Calculated properties

Crystal; Space group; Case; Theory; Remark; Quadrupole coupling eQVzz/h of ⁹¹Zr [MHz]; Field-gradient asymmetry η
monoclinic ZrO2; P21/c; Cl on O's site next to interstitial O, charge -2, spin 1/2, on the O site with 3 Zr at a mean 2.09 Å, about C1 symmetry, nucleus: Zr with 7 O at 2.05 to 2.28 Å, 5.63 Å from the atom with the most spin; HSE06; not checked against measurements; -24.3; 0.06